Simulation summary

Within r²SCAN+rVV10 with HSE06 band edges, AgGaS2(101) [I-42d] on ZnSnP2(100) [I-42d] is found to have a valence band offset ΔEv (positive if lower in the substrate) of -0.32 eV and a conduction band offset ΔEc (positive if lower in the substrate) of 0.24 eV.

ScNiSb(110) [F-43m] on Zn2SnO4(010) [Imma] [spinel (110)] was studied in r²SCAN+rVV10 with HSE06 band edges, where its valence band offset ΔEv (positive if lower in the substrate) equals 3.02 eV and its conduction band offset ΔEc (positive if lower in the substrate) equals 0.57 eV.

Within r²SCAN+rVV10 with HSE06 band edges, NaBr(110) [Fm-3m] on Bi2O2Se(103) [I4/mmm] is found to have a valence band offset ΔEv (positive if lower in the substrate) of -1.27 eV.

F-43m CuI(110) on F-43m CdS(110) was studied in DFT-HSE06 (remark: not checked against measurements), where its valence band offset ΔEv (positive if lower in the substrate) equals 1.35 eV and its conduction band offset ΔEc (positive if lower in the substrate) equals 1.79 eV.

SrHCl(001) [P4/nmm] on InSb(100) [F-43m] was studied in r²SCAN+rVV10 with HSE06 band edges, where its valence band offset ΔEv (positive if lower in the substrate) equals -2.52 eV and its conduction band offset ΔEc (positive if lower in the substrate) equals 2.43 eV.

Within r²SCAN+rVV10 with HSE06 band edges, I-42d ZnSnSb2(110) on P-4m2 HgCdTe2(100) [zincblende (110)], fit 2 (remark: not checked against measurements) is found to have a valence band offset ΔEv (positive if lower in the substrate) of 0.48 eV and a conduction band offset ΔEc (positive if lower in the substrate) of 0.41 eV.

F-43m CdS(110) on F-43m CdSe(110) was studied in r²SCAN+rVV10 with HSE06 band edges, where its valence band offset ΔEv (positive if lower in the substrate) equals -0.59 eV.

LaGaO3(110) [Pnma] on Li2O(111) [Fm-3m] was studied in r²SCAN+rVV10 with HSE06 band edges, where its valence band offset ΔEv (positive if lower in the substrate) equals -1.52 eV and its conduction band offset ΔEc (positive if lower in the substrate) equals -2.68 eV.

Within r²SCAN+rVV10 with HSE06 band edges, InSb(111)A [F-43m] on Al5C3N(0001) [P63/mmc] is found to have a valence band offset ΔEv (positive if lower in the substrate) of 1.54 eV and a conduction band offset ΔEc (positive if lower in the substrate) of -0.68 eV.

KN3(100) [I4/mcm] on TlInTe2(110) [I4/mcm] was studied in r²SCAN+rVV10 with HSE06 band edges, where its valence band offset ΔEv (positive if lower in the substrate) equals -1.92 eV and its conduction band offset ΔEc (positive if lower in the substrate) equals 2.69 eV.

Cs2PbCl6(110) [Fm-3m] on InSe(0001) [R3m] was studied in r²SCAN+rVV10 with HSE06 band edges, where its valence band offset ΔEv (positive if lower in the substrate) equals -2.37 eV and its conduction band offset ΔEc (positive if lower in the substrate) equals -1.07 eV.

Within DFT-HSE06, Ge(110) [Fd-3m] on GaAs(110) [F-43m] is found to have a valence band offset ΔEv (positive if lower in the substrate) of 0.60 eV. In the lab, the interface of GaAs with Ge shows a valence band offset of 0.53 eV (in size, Ge grown on GaAs).